Calculated properties

Zr2Nb2C3As (P63/mmc, no. 194) by r2SCAN => bulk modulus 213 GPa
TlGeAsO6 (P-31c, no. 163) by r²SCAN+rVV10 => formation enthalpy -1.44 eV atom⁻¹
LiAlGe2N4 (I-42m) by r2SCAN => formation enthalpy -0.72 eV atom⁻¹
Ti6GaC5Sb (P3m1, no. 156) by PBEsol => ρ 5.72 g/cc, formation energy with respect to competing phases 27 meV/atom, total density of states (TDOS) at EF 0.24 per eV per atom
RuSi (Pnma, no. 62) by r²SCAN+rVV10 => formation enthalpy -0.58 eV atom⁻¹ [experiment: RuSi (phase not stated): formation enthalpy -84.5 kJ/mol (298 K)]
orthorhombic Cu2GeSe3 by HSE06 => calculated VBM–CBM gap 0.09 eV [experiment: band gap 0.78 eV (direct)]
KVO3 (Pbcm, no. 57) by r2SCAN => formation enthalpy -2.54 eV atom⁻¹ [experiment: formation enthalpy -1170 kJ/mol (orthorhombic)]
Cs2Sc9Te12 (P-31m, no. 162) by r²SCAN+rVV10 => E_surf for the lowest-energy termination of the most easily formed face 0.30 J/m2